Simulation summary

We ran PBEsol on Cd2ZnTe3(100) [I-4m2] (9.0-Å-thick slab) and found that its ionization potential is 5.2 eV.

We ran r2SCAN on a neutral Ti interstitial in HfZr2TiO8 [I-4] (24-atom cell) and found that its largest shift of a host atom is 0.232 Å.

We ran PBE on Si_Ga (next to 1 As and 3 P) in Ga3PAsSb [P3m1] (on 1 of 12 sublattice sites) and found that its lattice constant a is 4.137 Å, its lattice constant c is 10.05 Å, its mean distance from the doped site to its 4 nearest neighbours is 2.402 Å and its change in volume per atom is 0.093 %.

When In_Pb (site 2 of 2) in Pb4SnTe5 [R-3m] (In doping level: 8.33%) is calculated with PBEsol, the theoretical gap between filled and empty levels is 0.000 eV.

We ran PBE on In_Cr in Mo3CrN4 [P-3m1] (on 1 of 4 sublattice sites) (remark: doubtful) and found that its net spin moment of the cell is 4.322 μB and its largest spin moment on one atom is 1.270 μB.

We ran PBE on NbTiO4(100) [Cmmm] (13.4-Å-thick slab) and found that its work function is 4.7 eV.

When the (10-11) surface of C [R-3] (13.4 Å film, hydrogen-capped) is calculated with r²SCAN+D3(BJ)-ATM, the ionization potential is 3.9 eV.

When ScInO3(11-20) [R3c] (8.1-Å-thick slab) is calculated with SevenNet-l3i5 (machine-learned potential), the surface energy is 1.2 J/m².

When CdHfO3(001) [C2/m] (21.2-Å-thick slab) is calculated with HSE06@PBE, the theoretical smallest direct gap is 3.979 eV.

When C_N (site 4 of 4) in SbBN2 [P3m1] (on 1 of 16 sublattice sites) is calculated with rev-vdW-DF2, the lattice constant a is 2.871 Å, the lattice constant c is 14.83 Å, the mean distance from the doped site to its 3 nearest neighbours is 1.697 Å and the change in volume per atom is -0.606 %.

We ran optB88-vdW on v_Se⁰ in zinc-blende HgSe [F-43m] (32-atom supercell, Hg-rich conditions) and found that its defect formation energy is 1.0 eV.

We ran PBEsol on the (100) surface of α-MgH2 [P42/mnm] (20.1 Å film) and found that its distance between the film's outermost nuclei is 19.90 Å and its shortest distance between two atoms is 1.882 Å.

When an isolated sheet of MgSn3O4 [I4mm] (1-layer) is calculated with PBE+D3(BJ) (remark: doubtful), the electron affinity is 1.9 eV.

Experiment gives SiC (hexagonal, P63mc) a mean surface energy of 3 J/m². We ran non-SCC DFTB (tight binding) on SiC(10-10) [P63/mmc] (7.5-Å-thick slab) and found that its surface energy is 1.5 J/m².

We ran MS2 on P_O (next to 1 Pd) in Ba2PdO3 [Immm] (on 1 of 15 sublattice sites) and found that its density of states within about 0.4 eV of the Fermi level is 0.233 states/eV per atom.

When Zn_Ga in GaSb-I (on 1 of 16 sublattice sites) is calculated with r2SCAN, the substitution energy is 0.3 eV.

When v_Al⁰ in In2AlSb3 [P3m1] (24-atom supercell, elemental reference states) is calculated with LDA, the defect formation energy is 2.0 eV.

We ran r2SCAN on epsilon-FeSi(001) [P213] (6.7-Å-thick slab) (remark: doubtful) and found that its work function is 4.6 eV.

When ScGaInAlO6 [Cm] is calculated with PBEsol (remark: doubtful), the hole mass (harmonic mean over directions) is 2.005 m_e.

We ran MACE-MPA-0 (machine-learned potential) on ZrNbZn2(010) [Amm2] (7.9-Å-thick slab) and found that its surface energy is 1.5 J/m².

When CoAg(11-20) [R-3m] (5.4-Å-thick slab) is calculated with PBE, the density of states within about 0.2 eV of the Fermi level is 1.250 states/eV per atom, the spin polarisation near the Fermi level is -72.03 % and the largest spin moment on one atom is 1.891 μB.

When Sc_Hf in MgZn2-type HfAl2 (on 1 of 12 sublattice sites) is calculated with MS2, the density of states within about 0.4 eV of the Fermi level is 0.371 states/eV per atom.

When Fe_Pd (site 2 of 2) in Rb2Pd3Se4 [Fddd] (on 1 of 12 sublattice sites) is calculated with r2SCAN, the net spin moment of the cell is 2 μB and the largest spin moment on one atom is 2.166 μB.

When v_Mg⁰ in MgPb2S2Se [C2/m] (supercell of 30 atoms) is calculated with PBE, the mean outward shift of the defect site's first shell of neighbours is 0.297 Å and the largest shift of a host atom is 0.320 Å.